a-HfO2 with an OH site density of 6.7 sites/nm², reaction O-H* + HfCl4 → O-HfCl3* + HCl at a full inhibitor layer of methanethiol (bound by MeSH + OH* → CH3S* + H2O; 3.3 per nm²), 1.19 nm² cell by r2SCAN+rVV10 (remark: one patch of a glass that a learned potential made) -> atoms-in-molecules (AIM) charge of the reacting O atom at the transition state -1.35 e, atoms-in-molecules (AIM) charge of the reacting H atom at the transition state 0.59 e, atoms-in-molecules (AIM) charge of the reacting Hf atom at the transition state 2.42 e, atoms-in-molecules (AIM) charge of the reacting Cl atom at the transition state -0.66 e
a-SiO2 with an OH site density of 4.1 sites/nm², reaction O-H* + MoCl5 → O-MoCl4* + HCl at a full inhibitor layer of benzoic acid (bound by PhCOOH + OH* → C7H5O2* + H2O; 3.4 per nm²), 1.45 nm² cell by r2SCAN+rVV10 (remark: one patch of a glass that a learned potential made; the slab has a lower form) -> atoms-in-molecules (AIM) charge of the reacting O atom at the transition state -1.43 e, atoms-in-molecules (AIM) charge of the reacting H atom at the transition state 0.57 e, atoms-in-molecules (AIM) charge of the reacting Mo atom at the transition state 2.08 e, atoms-in-molecules (AIM) charge of the reacting Cl atom at the transition state -0.59 e